Computed values

Compound; System; Method; Remark; Initial-state Ga 1s binding-energy shift (relative to its element's mean in the defect-free film) [eV]; Initial-state Ga 1s binding-energy shift (relative to the same atom without the defect) [eV]
Ga2O3 in the amorphous phase; "Ga atom (with a share of the trapped electrons; neighbours O at 1.92, 1.98, 2.00 and 2.05 Å; nearest metal Ga at 2.63 Å; 1.58 Å from the defect) at an O vacancy (charge 0; the missing O was bonded to 3 Ga; nearest metals Ga at 1.5 Å, Ga at 1.6 Å, Ga at 2.5 Å, Ga at 3.3 Å and Ga at 3.3 Å)"; r2SCAN; "not checked against measurements; a learned potential made the glass; with the core hole its sign may differ"; -0.01; 0.21
amorphous InGaZnO4 (cooled at 3 K/ps); "Ga atom (bonded to 5 O; 2.90 Å from the defect) at an O vacancy (charge 0; the missing O was bonded to 3 In; nearest metals In at 1.7 Å, In at 2.1 Å, In at 2.4 Å, Ga at 2.9 Å and Ga at 3.5 Å)"; r2SCAN; "not checked against measurements; a learned potential made the glass; with the core hole its sign may differ"; 0.19; 0.31
amorphous In-Ga oxide (In:Ga = 1:5); "Ga atom (bonded to 5 O; 3.15 Å from the defect) at an O vacancy holding two H (charge 0; as two H on metals; the missing O was bonded to 1 In and 3 Ga; nearest metals Ga at 2.1 Å, Ga at 2.1 Å, In at 2.3 Å, Ga at 2.8 Å and In at 3.5 Å)"; r2SCAN; "not checked against measurements; a learned potential made the glass; with the core hole its sign may differ"; -0.51; -0.09
amorphous mixed oxide of indium, gallium and zinc in the atomic proportions 2:2:1; "Ga atom (bonded to 5 O; 3.54 Å from the defect) at interstitial H (charge -1; as H on metal; nearest metals In at 2.0 Å, Ga at 2.1 Å, In at 2.2 Å, Ga at 2.6 Å and Ga at 3.0 Å)"; r2SCAN; "not checked against measurements; a learned potential made the glass; usually not the lowest form at this charge; without the cell's charged background, about 0.2 eV higher per unit of positive charge; with the core hole its sign may differ"; -0.25; -0.08
amorphous mixed oxide of indium, gallium and zinc in the atomic proportions 1:3:2; "Ga atom (bonded to 4 O; 3.87 Å from the defect) at an O vacancy holding one H (charge -1; as H on metal; the missing O was bonded to 3 Ga; nearest metals Ga at 1.4 Å, In at 2.1 Å, Zn at 2.4 Å, Ga at 3.3 Å and Ga at 3.4 Å)"; r2SCAN; "not checked against measurements; a learned potential made the glass; metals trap two of the electrons, and in HSE06 such forms are almost never as stable as charge +1; without the cell's charged background, about 0.2 eV higher per unit of positive charge; with the core hole its sign may differ"; -0.11; -0.20
amorphous mixed oxide of indium, gallium and zinc in the atomic proportions 1:2:1; "Ga atom (bonded to 4 O; 3.54 Å from the defect) at an O vacancy (charge 0; the missing O was bonded to 1 In and 2 Ga; nearest metals In at 1.6 Å, Ga at 1.7 Å, Ga at 2.1 Å, Ga at 3.5 Å and Ga at 3.7 Å)"; r2SCAN; "not checked against measurements; a learned potential made the glass; with the core hole its sign may differ"; -0.38; -0.25